Computed values

DFT-HSE06 predicts that Cs2Cu2MgI3Br3 (P21/m) has a computed direct band gap of 3.18 eV and a computed electronic band gap Eg with SOC included of 3.09 eV.
HSE06+D3 gives Hg3(BF4)2F4 (P-3c1) a computed direct band gap of 3.95 eV, a computed electronic band gap Eg with SOC included of 3.47 eV, a D_calc of 5.90 g/cm^3 and an energy above the convex hull of competing phases of 9 meV/atom.
DFT-HSE06 gives lutetium indium oxide (LuIn3O6) (Ia-3) a computed direct band gap of 3.25 eV, a D_calc of 7.66 g/cm^3 and an energy above the convex hull of competing phases of 31 meV/atom.
DFT-r2SCAN gives Be11PdSe12 (P321) a computed direct band gap of 0.66 eV.
DFT-HSE06 gives GeSb(PO4)3 (R-3) a computed direct band gap of 5.42 eV.
DFT-HSE06 predicts that Lu3TaV7SiO24 (P1) has a computed direct band gap of 2.42 eV, a D_calc of 5.93 g/cm^3 and an energy above the convex hull of competing phases of 82 meV/atom.
DFT-HSE06 gives lanthanum palladium oxide (La2Pd2O5) (P42/m) a computed direct band gap of 3.01 eV, a computed electronic band gap Eg with SOC included of 2.87 eV, a D_calc of 7.54 g/cm^3 and an energy above the convex hull of competing phases of -56 meV/atom. When it is measured, the density is 7.555 g/cm³ (powder, X-ray).
DFT-HSE06 gives CsTaMo3Se6S2 (P-6m2) a computed direct band gap of 1.89 eV and a computed electronic band gap Eg with SOC included of 1.76 eV.
DFT-HSE06 gives zinc-blende cadmium monosulfide a computed direct band gap of 2.11 eV and a computed electronic band gap Eg with SOC included of 2.09 eV. In experiments on it, the band gap is 2.4 eV (sphalerite) and the band gap is 2.42 eV (sphalerite, 298 K).
DFT-HSE06 gives warwickite-type MgScO(BO3) a computed direct band gap of 6.44 eV.
DFT-HSE06 gives Pa3BrO8 (C2/m) a computed direct band gap of 2.11 eV.
DFT-r2SCAN gives ZnTcO3F3 (Pmn21) a computed direct band gap of 2.96 eV and a computed electronic band gap Eg with SOC included of 2.82 eV.
DFT-HSE06 gives barium lutetium gallium selenide (Ba2LuGaSe5) (Cmc21) a computed direct band gap of 2.01 eV, a computed electronic band gap Eg with SOC included of 1.86 eV, a D_calc of 5.74 g/cm^3 and an energy above the convex hull of competing phases of 8 meV/atom.
DFT-HSE06 gives cobalt manganese chromium sulfide (Co8Mn7CrS16) (P2) a computed direct band gap of 1.31 eV.
DFT-HSE06 predicts that cesium palladium iodide (Cs8PdI6) (I4/mmm) has a computed direct band gap of 1.91 eV and a computed electronic band gap Eg with SOC included of 1.84 eV.
DFT-HSE06 predicts that gadolinium gallium aluminum oxide (Gd2GaAlO6) (P21/c) has a computed direct band gap of 6.82 eV, a D_calc of 7.80 g/cm^3 and an energy above the convex hull of competing phases of 24 meV/atom.
DFT-HSE06 predicts that Lu2Mg3O6 (R3m) has a computed direct band gap of 3.93 eV.
DFT-HSE06 predicts that (NH4)2C2O4·H2O (Pba2) has a computed direct band gap of 4.99 eV.
DFT-HSE06 predicts that Be5Al6Ge5As16 (P-4) has a computed direct band gap of 0.89 eV, a computed electronic band gap Eg with SOC included of 0.79 eV, a D_calc of 4.37 g/cm^3 and an energy above the convex hull of competing phases of 29 meV/atom.
HSEsol gives BPH (Cm) a computed direct band gap of 2.78 eV, a D_calc of 2.13 g/cm^3 and an energy above the convex hull of competing phases of 45 meV/atom.
DFT-HSE06 gives BeAlO2(OH) (R3m) a computed direct band gap of 8.46 eV.
DFT-HSE06 gives CaCuSF (P4/nmm) a computed direct band gap of 2.90 eV.
DFT-HSE06 gives Ga2(CN2)3 (R-3c) a computed direct band gap of 3.10 eV, a computed electronic band gap Eg with SOC included of 3.07 eV, a D_calc of 3.40 g/cm^3 and an energy above the convex hull of competing phases of 230 meV/atom.
DFT-HSE06 gives gadolinium gallium oxide (Gd3GaO6) (Cmc21) a computed direct band gap of 5.43 eV and a computed electronic band gap Eg with SOC included of 5.26 eV.